Simulation summary

Q: What does harmonic transition-state theory on optB88-vdW//rev-vdW-DF2 give for *IrH(PF3)3 → *Ir(PF3)3 + *H on the Al/Ir-terminated IrAl(110) facet (remark: the same calculation in rev-vdW-DF2 missed its lab check on barriers)?
A: The log10 of the forward rate constant in s⁻¹ at 200 °C is 12.8, the log10 of the forward rate constant in s⁻¹ at 300 °C is 12.9, the log10 of the forward rate constant in s⁻¹ at 400 °C is 12.9 and the log10 kb (s⁻¹ per site, unit coverages) at 300 °C is 10.6.